First-principles data

Q: What does PBE give for ordered Ta0.5Nb0.5N in Imm2 (+2% uniaxial strain along [001])?
A: The total energy per atom referenced to zero strain is 6.735 meV/atom and the uniaxial stress σ (positive in tension) is 10.28 GPa.

Q: What does PW91 give for zinc blende CdTe (-1% biaxial strain in the (001) plane)?
A: The total energy per atom referenced to zero strain is 0.875 meV/atom and the average of the two in-plane principal stresses (tension taken as positive) is -0.386 GPa.

Task: estimate the optB88-vdW result for ordered Mo0.5W0.5S2 in P-6m2 (+2% biaxial strain in the (0001) plane, other dimensions held).
Answer: total energy per atom referenced to zero strain 12.51 meV/atom and average of the two in-plane principal stresses (tension taken as positive) 5.215 GPa

Task: estimate the MACE-MPA-0 (machine-learned potential) result for Co7Fe in Fmmm (-2% biaxial strain in the (010) plane).
Answer: total energy per atom referenced to zero strain 6.264 meV/atom and average of the two in-plane principal stresses (tension taken as positive) -5.066 GPa

Task: estimate the PET-OMat-S (machine-learned potential) result for PtCu3Sn4 in P2/m (+1% biaxial strain in the (010) plane).
Answer: total energy per atom referenced to zero strain 1.290 meV/atom and average of the two in-plane principal stresses (tension taken as positive) 1.026 GPa

Task: estimate the PET-OMat-S (machine-learned potential) result for CrO2Pd in C2/m (+3% biaxial strain in the (001) plane, other dimensions held) (remark: doubtful).
Answer: total energy per atom referenced to zero strain 19.59 meV/atom and average of the two in-plane principal stresses (tension taken as positive) 8.439 GPa

Q: What does PET-OMat-S (machine-learned potential) give for As2FeMo in Pmn2_1 (-3% biaxial strain in the (100) plane)?
A: The total energy per atom referenced to zero strain is 18.72 meV/atom and the average of the two in-plane principal stresses (tension taken as positive) is -6.544 GPa.

Q: What does PET-OMat-S (machine-learned potential) give for ordered SnSe0.5Te0.5 in R-3m (+4.5% shear strain between [1-100] and [0001])?
A: The total energy per atom referenced to zero strain is 7.644 meV/atom and the σ_shear is 1.835 GPa.